First-principles data

We ran DFT-r2SCAN on Ge1 Pd1 Pt1 [P1] and found that its unit-cell edge length a is 3.630 Å, its lattice parameter b is 6.577 Å and its lattice constant c is 6.607 Å. When Sb substituting for Ge (Sb_Ge) (next to 4 Ge) in Ge1 Sn1 [P3m1] (1 in every 12 substituted) is calculated with optB88-vdW, the energy of substitution is 0.1 eV.